First-principles data

r2SCAN+rVV10 run on restructured amorphous Al₂O₃ surface bearing OH groups following uptake of 0.9 HF per nm², 1.11 nm² surface cell (remark: a rebuilt layer, which a real surface needn't reach; one patch of a glass that a learned potential made) finished: change in the vacuum level from the unmodified surface, with potentials aligned deep in the slab = 0.08 eV
r2SCAN+SOC + Boltzmann transport with a constant mean free path run on MoPt (space group Pmma), r2SCAN-optimized geometry with lattice parameters b < a < c (remark: the same calculation in r2SCAN missed its lab check; so anisotropic that a polycrystal's value can lie far from the mean) finished: 1/(e·abs(mean RH)) at 295 K = 4.24 ×10²² cm⁻³, Hall mobility per nm of mean free path at 295 K = 1.44 cm²/Vs
hybrid DFT (HSE06) run on β-Si₃N₄, Ge(N), charge -2, spin 1/2, on the N site with 3 Si at a mean 1.74 Å, about Cs symmetry, nucleus: N with 3 Si at 1.72 to 1.76 Å, 3.09 Å from the atom with the most spin (remark: this charge is never the stable one) finished: a_iso(¹⁴N) = 29.0 MHz, ¹⁴N dipolar HFCC A_dip (A∥ = A_iso + 2A_dip) = 1.76 MHz, quadrupolar coupling constant CQ for nitrogen-14 = -2.30 MHz, η_EFG = 0.06, N↑ − N↓ in the atom's Voronoi cell = 0.057 electrons, s-projected spin magnetization within the atom's PAW sphere = 0.009 electrons
r2SCAN-D4/SMD//B3LYP-D4 run on HF attack on a Hf(OH)₃-OHf(OH)₃ cluster representing HfO₂ with Hf–O bond rupture in aqueous medium, 3 additional explicit water molecules, 1 M etchant, pathway in which the metal first binds the incoming group (remark: this method missed its lab check; the metal has fewer neighbors than in many solids, so may react far more easily than its film; the metal may hold too few waters; ωB97M-V's barriers on metals are below measured ones; forms with a further bridge, which can be much lower, were left out) finished: Gibbs free energy barrier at 25 °C (largest rise from the reactants or any preceding minimum) = 50.5 kJ/mol, common logarithm of the transition-state theory (TST) rate per bond per second in 1 molar etchant at 25 °C = 3.9
transition-state theory on rev-vdW-DF2//r2SCAN+rVV10 run on a-HfO₂ with a surface OH coverage of 6.7 per nm², reaction Hf(NMe2)4 → HfC8H24N4(H)* (in which the surface's O-H bond parts, with what it took from the surface in brackets; Hf(NMe2)4 = tetrakis(dimethylamido)hafnium) at a full inhibitor layer of hexamethyldisilazane (bound by SiMe3(NHSiMe3) + H* → SiC3H9* + SiC3H11N; 2.5 per nm²), at a gas pressure of 10 Pa, in a 1.19 nm² simulation cell (remark: not checked against measurements; a product has no bond to the surface, and might desorb; one patch of a glass that a learned potential made; the product can fall back, so it assumes a further step that takes 1 s; with estimated vibrations) finished: log10(net TOF / s⁻¹) at 150 °C, without competing reactions = -17.0, log10(net TOF / s⁻¹) at 250 °C, without competing reactions = -17.7, log10(net TOF / s⁻¹) at 350 °C, without competing reactions = -18.2
r2SCAN+rVV10//rev-vdW-DF2 run on SiF2 adsorbed on Mo(110) precovered with 10.7 O per nm², 1.12 nm² cell (remark: the same calculation in rev-vdW-DF2 missed its lab check on clean surfaces; the layer rearranges into a higher form than its reference, and a lower one may exist; the layer has a lower arrangement that the search missed) finished: adsorption energy ΔE_ads (exothermic negative) = -2.19 eV, adsorption energy relative to that on the clean surface (positive = destabilized) = 0.70 eV
ωB97M-V/SMD//B3LYP-D4 with no outer waters run on the aqueous equilibrium [VF2(H2O)4]⁺ + F⁻ ⇌ [VF3(H2O)3] + H2O (remark: this method missed its lab check; the method's mean absolute error on like measurements is 8.1 log units) finished: common logarithm of the equilibrium binding constant at 25 °C = 19.0, standard reaction free energy ΔG° at 25 °C = -108.2 kJ/mol
hybrid DFT (HSE06) run on wurtzite BeO (space group P6₃mc), chlorine diffusing interstitially, path: the lowest for long-range travel, charge -1 (remark: a rival form or path lies close; not checked against measurements) finished: pressure derivative of the migration barrier, dE_m/dP = 1.0 Å^3, biaxial strain sensitivity of the activation energy for migration, (001) plane, tension positive = -125 meV/%, minimum strain derivative of the migration barrier over orientations, uniaxial stress along [100] (tensile strain positive) = -136 meV/%, maximum strain derivative of the migration barrier over orientations, uniaxial stress along [100] (tensile strain positive) = 58 meV/%
rev-vdW-DF2//r2SCAN+rVV10 run on bare anatase TiO₂(101) after fluorine-for-oxygen substitution (0.9 O nm⁻² replaced, F:O exchange ratio 2:1), reaction O(surface) + F2(g) → 2 F(surface) + 1/2 O2(g), 1.16 nm² surface cell (remark: not checked against measurements) finished: cumulative average reaction energy up to this coverage, starting from zero = -4.30 eV
r2SCAN+rVV10 run on otherwise H-covered 4H-SiC(11-20), reaction BH2* → BH* + H* (decomposition of an adsorbed fragment; the group's H moves to a surface C atom that is bonded to its site) at two bonded surface atoms (Si-BH2 and bare C), 1.07 nm² cell (remark: other bonds change too; the surface rearranged as it relaxed) finished: Bader charge of the reacting C atom at the transition state = -2.23 e, Bader charge of the reacting B atom at the transition state = 0.50 e, Bader charge of the reacting H atom at the transition state = -0.27 e
r2SCAN + Boltzmann transport with electron-phonon scattering run on LaAu₂ (space group P6/mmm) (remark: this method missed its lab check; the lattice has imaginary phonons at 295 K in one or more functionals; the phonons aren't converged) finished: phonon-limited electrical resistivity along a at 295 K = 29.6 μΩ·cm, phonon-limited electrical resistivity along c at 295 K = 40.3 μΩ·cm, phonon-limited electrical resistivity at 295 K from the direction-averaged conductivity = 32.5 μΩ·cm, electron mean free path λ at 295 K, from the ρλ product and the phonon-limited resistivity = 3.81 nm
DFT (r2SCAN) run on Ta (space group Im3̄m), freestanding 0.67 nm thick membrane with (111) surface orientation, made, 7 monolayers, 300 K, transport along [101̄], projected onto atomic spheres (remark: magnetic here, unlike the bulk, perhaps spuriously; functionals differ widely on its moments) finished: fraction of the ballistic conductance carried by layer 1 from the top = 15.9 %, fraction of the ballistic conductance carried by layer 2 from the top = 17.0 %, fraction of the ballistic conductance carried by layer 3 from the top = 11.2 %, fraction of the ballistic conductance carried by layer 4 from the top = 11.7 %
DFT (LDA) run on wurtzite AlN co-doped with Mg (4.17% of cation sites) and Zr (4.17% of cation sites), fully relaxed, one Al₄₄Mg₂Zr₂N₄₈ SQS, uniform switching through the layered hexagonal (P6_3/mmc) structure (remark: not checked against measurements) finished: ΔEsw (switching barrier) = 156.4 meV per formula unit, ΔE(reversed − initial), same dopant site occupancy = 2.3 meV per formula unit, Ps = ΔP/2 along the c axis = 130.8 μC/cm²
r2SCAN+rVV10//rev-vdW-DF2 run on reaction Ru(cymene)(chd)* → Ru(cyclo[C(CH(CH3)2)CHCHC(CH2)CHCH])(chd)* + H* on Ru(0001) precovered with 5.0 H per nm², 1.59 nm² cell, chd: 1,3-cyclohexadiene, cymene: p-cymene (remark: the same calculation in rev-vdW-DF2 missed its lab check on clean surfaces' barriers; the search may have missed a lower arrangement of the layer; any barrier to entering the layer is left out) finished: saddle-point energy with respect to the gaseous reactant = -1.85 eV
ωB97X-D3(BJ) run on gaseous CoH2Cl, name: chlorodihydridocobalt (remark: a ground state's spin is unsure; a species has a lower, rearranged form) finished: stockholder (Hirshfeld) charge on Co = 0.26 e, Hirshfeld atomic charge of each H = -0.03 e, stockholder (Hirshfeld) charge on Cl = -0.20 e
r2SCAN-D4//ωB97X-D3(BJ) run on entrance-channel complex of the gas-phase IrF₆ + Al(CH₃)₂Cl → IrClF₅ + Al(CH₃)₂F exchange reaction, quartet state (remark: not checked against measurements; strong spin-orbit coupling is left out) finished: H − H(separated reactants) at 298 K = -137.4 kJ/mol
transition-state theory on optB88-vdW//r2SCAN+rVV10 (no better than guessing on published processes) run on bare Cu(111) versus amorphous SiO2 with 4.1 OH per nm², initial uptake of (cyclopentadienyl)tris(dimethylamido)hafnium after the inhibitor butanethiol (100 Pa; a layer with a one-molecule gap in each cell wherever it stays), precursor at 10 Pa (remark: r2SCAN+rVV10 missed its lab check on sticking probabilities; first steps on ideal surfaces, not a film's selectivity; one patch of a glass that a learned potential made; the slab has a lower form; this approach missed its lab check on selectivity; uptake on Cu(111) is rough) finished: orders of magnitude by which uptake on Cu(111) is faster than on SiO₂ at 150 °C = -23.4, orders of magnitude by which uptake on Cu(111) is faster than on SiO₂ at 250 °C = -20.2
r2SCAN + Boltzmann transport run on H-phase Ti₂AlC (remark: this method missed its lab check) finished: phonon-limited electrical resistivity along a at 673 K = 23.0 μΩ·cm, phonon-limited electrical resistivity along c at 673 K = 87.5 μΩ·cm, orientationally averaged phonon-limited resistivity at 673 K = 30.5 μΩ·cm
HSE06 on r2SCAN geometries run on amorphous mixed oxide of indium, gallium and zinc in the atomic proportions 3:1:2, O atom (bonded to 3 In and 1 Zn; 2.86 Å from the defect) at an O vacancy holding one H (charge +1; as H on metal; the missing O was bonded to 3 In and 1 Zn; nearest metals Zn at 1.8 Å, In at 2.1 Å, In at 2.5 Å, In at 2.6 Å and Zn at 3.6 Å) (remark: such values missed their lab check; a learned potential made the glass) finished: C_Q(¹⁷O) = 4.54 MHz
a collision-limit estimate on r2SCAN-D4//PBE0-D3(BJ) run on gas-phase reaction CuI → Cu + I (remark: not checked against measurements) finished: upper-limit estimate of log10(k∞ / s⁻¹) at T = 200 °C = -15.9, upper-limit estimate of log10(k∞ / s⁻¹) at T = 300 °C = -10.6, upper-limit estimate of log10(k∞ / s⁻¹) at T = 400 °C = -6.9
r2SCAN+rVV10 run on TiBr₄ on the bare NiAl(110) surface, not dissociated, surface concentration 1.08E14 cm-2 (remark: this method missed its lab check) finished: adsorbate binding energy Eb (more negative = stronger binding) = -1.89 eV
r2SCAN ΔSCF on r2SCAN+rVV10 geometries run on (101) face of alpha-cristobalite SiO₂ carrying 4.9 hydroxyls per square nanometre as single silanols, C atom (in C8H11O2Si; bonded to 3 H and O; one of 2 alike) of the adsorbed product of the step O-H* + SiPh(OMe)3 → O-SiPh(OMe)2* + MeOH, adsorbate coverage of 0.61 per nm² (remark: not checked against measurements; the product may have lower forms) finished: core-level C 1s binding-energy shift (relative to C bonded to 3 H and O in gaseous SiPh(OMe)3) = 0.02 eV, initial-state part of the C 1s shift (relative to C bonded to 3 H and O in gaseous SiPh(OMe)3) = 0.70 eV, final-state (screening) part of the C 1s shift (relative to C bonded to 3 H and O in gaseous SiPh(OMe)3) = -0.68 eV
LAK on r2SCAN geometries run on amorphous mixed oxide of indium, gallium and zinc in the atomic proportions 2:1:3, O atom (bonded to 1 Ga and 3 Zn; to 2 Ga and 2 Zn without the defect; 2.61 Å from the defect) at an O vacancy (charge 0; the missing O was bonded to 1 In, 1 Ga and 2 Zn; nearest metals Ga at 1.7 Å, In at 1.9 Å, Zn at 2.0 Å, Zn at 2.6 Å and Ga at 2.8 Å) (remark: such values missed their lab check; a learned potential made the glass; it may ionize in a larger cell) finished: C_Q(¹⁷O) = -1.63 MHz
HISS run on Si dangling bond (backed by three O) with added H near the interface of SiO2 on Si(110), 4.3 Å into the a-SiO₂ from interface 2 (remark: one site in one model; a lower structure may be missing; the same calculation in HSE06 missed its lab check) finished: E(products) − E(reactants) for passivation by atom exchange with molecular H₂, with εF at silicon midgap = -1.68 eV